Crystal  Case  Functional  Remark  Result
a free-standing (111) film of 6 cation layers cut from monoclinic (P21/c) ZrO2  bare, doped with 1 Sr for Zr and 1 O vacancy per 49 Å² cell, dopants in the outermost cation layer  r2SCAN+rVV10  not checked against measurements  solution energy relative to rock-salt SrO and monoclinic ZrO2 -0.634 eV per Sr; dopant-induced shift in the vacuum-level step ΔE_vac (dopant side minus far side) -0.34 eV
freestanding (001)-oriented monoclinic Hf0.5Zr0.5O2 (P21/c) thin film with a thickness of 6 cation layers  Hf–Zr plane-alternated film, 2×1 periodicity, bare, 1 Sr_Hf and 1 V_O per cell of area 53 Å², dopants in the middle layers  LDA on r2SCAN+rVV10 geometries  not checked against measurements  solution energy relative to rock-salt SrO and monoclinic HfO2 0.974 eV per Sr